Simulation summary

Experiment gives SnCdO3 (R-3) a band gap of 3.07 eV (ilmenite).
Q: What does DFT (r2SCAN) give for ilmenite SnCdO3 (R-3)?
A: The calculated minimum direct band gap is 1.90 eV.

Task: estimate the r²SCAN+U+rVV10 result for monoclinic MnCo2ZnO4 (Pm).
Answer: net magnetic moment μ 0.12 μB per atom

Q: What does DFT (r2SCAN) give for tetragonal Rh4ZrY3 (P4/mmm)?
A: The net magnetic moment μ is 0.00 μB per atom.

Task: estimate the DFT (r2SCAN) result for tetragonal Pb2Ir (I4/mcm).
Answer: bulk modulus 98 GPa

Task: estimate the DFT (r2SCAN) result for rhombohedral OsCu3Pb4O12 (R3).
Answer: crystal density 9.27 g/cm³, energy above the convex hull of competing phases 87 meV atom⁻¹, atomisation energy per atom 4.19 eV atom⁻¹ and N(E_F) 0.23 per eV per atom

Task: estimate the DFT (r2SCAN) result for tetragonal Cu2BaO2 (I41/amd).
Answer: crystal density 5.98 g/cm³ and atomisation energy per atom 4.60 eV atom⁻¹

Q: What does r²SCAN+D4 give for triclinic P2BrCl7 (P1)?
A: The volume is 30.7 Å³/atom.

Task: estimate the DFT (r2SCAN) result for tetragonal Sn2FeMnCa2 (P-4m2) (remark: the magnetic order is undecided).
Answer: net magnetic moment μ 0.00 μB per atom

Task: estimate the DFT (r2SCAN) result for orthorhombic Rb2SiAs2 (Ibam).
Answer: E_form -0.58 eV atom⁻¹

Task: estimate the HSEsol result for La3SbSe3 (R3c).
Answer: E_form -2.09 eV atom⁻¹

Task: estimate the DFT (r2SCAN) result for cubic InPtTiLi (F-43m).
Answer: volume 15.8 Å³/atom

Task: estimate the r²SCAN+U result for tetragonal MnCuCs2F6 (P42/mnm).
Answer: net magnetic moment μ 0.40 μB per atom

Task: estimate the derived from diffusion Monte Carlo on cohesion (with LDA's fixed nodes, against r²SCAN+rVV10) result for (ClO2F)(ClF) (P1).
Answer: decrease in cohesive energy E_coh with diffusion Monte Carlo (DMC) 0.33 eV atom⁻¹

Task: estimate the DFT (r2SCAN) result for orthorhombic HfLu2CaO6 (Pmn21) (non-spin-polarized).
Answer: volume 11.8 Å³/atom

Q: What does hybrid DFT (HSE06) give for Rb4V2O7 (C2/m)?
A: The calculated minimum direct band gap is 5.27 eV.

Task: estimate the DFT (r2SCAN) result for monoclinic LiOH·H2O (C2/m).
Answer: shear modulus μ 16.8 GPa and elastic modulus 44 GPa

Task: estimate the DFT (r2SCAN) result for orthorhombic NiCr3Sb4 (Fmm2).
Answer: E_form -0.13 eV atom⁻¹

Task: estimate the hybrid DFT (HSE06) result for orthorhombic InZn2AgS4 (Pmn21).
Answer: E_form -0.75 eV atom⁻¹

Q: What does DFT (r2SCAN) give for GdPtIn (P-62m)?
A: The shear modulus μ is 40 GPa and the elastic modulus is 107 GPa.

Task: estimate the hybrid DFT (HSE06) result for orthorhombic Na3BO3 (Cmc21).
Answer: calculated minimum direct band gap 5.29 eV

Q: What does r²SCAN+rVV10 give for monoclinic Ac3TlK2Se6 (C2/m)?
A: The E_form is -1.95 eV atom⁻¹.

Q: What does r²SCAN+U, with Gd³⁺ and U = 5 eV give for Gd2MnFeC4 (Pmm2) (U: 5, valence: 3)?
A: The band gap calculated using r²SCAN+U with explicit 4f electrons is 0.00 eV.

Q: What does r²SCAN+rVV10 give for orthorhombic Bi2Sr3Te3 (Pmn21)?
A: The crystal density is 6.00 g/cm³, the energy above the convex hull of competing phases is 48 meV atom⁻¹, the atomisation energy per atom is 3.79 eV atom⁻¹ and the N(E_F) is 0.00 per eV per atom.

Task: estimate the DFT (r2SCAN) result for trigonal Pa2MgBa3O9 (P-3m1).
Answer: net magnetic moment μ 0.00 μB per atom

Q: What does DFT-PBE give for monoclinic MnCs2Cl4 (P21/m)?
A: The net magnetic moment μ is 0.00 μB per atom.

Task: estimate the r²SCAN+rVV10 result for tetragonal Cs3As (I4/m).
Answer: calculated electronic band gap 0.00 eV

Q: What does DFT (r2SCAN) give for PbHgO2 (C2/c)?
A: The calculated electronic band gap is 1.93 eV.

Q: What does G₀W₀@r²SCAN (with r²SCAN's spin-orbit coupling added) give for α-PbCsCl3?
A: The calculated G0W0+SOC direct band gap is 2.46 eV and the calculated ΔE_g (direct minus fundamental, SOC-corrected G0W0) is 0.00 eV.

Task: estimate the DFT-PBE result for tetragonal Na2OHI (I4/mmm).
Answer: crystal density 2.08 g/cm³, energy above the convex hull of competing phases 26 meV atom⁻¹ and atomisation energy per atom 3.05 eV atom⁻¹

Task: estimate the DFT (r2SCAN) result for orthorhombic VCaO3 (Pnma).
Answer: E_form -3.02 eV atom⁻¹

Task: estimate the DFT (r2SCAN) result for rhombohedral Co3Mg2Si (R-3m) (remark: the magnetic order is undecided).
Answer: net magnetic moment μ 0.00 μB per atom

Task: estimate the DFT-PBE result for tetragonal Au2MgGd (P4/mmm).
Answer: maximum magnetic moment on an individual atom 6.98 μB, magnetisation μ_0M 0.00 T, unsigned degree of spin polarisation at E_F 0.0 % and energy advantage of parallel spin alignment over the best alternative arrangement -0.3 meV per magnetic atom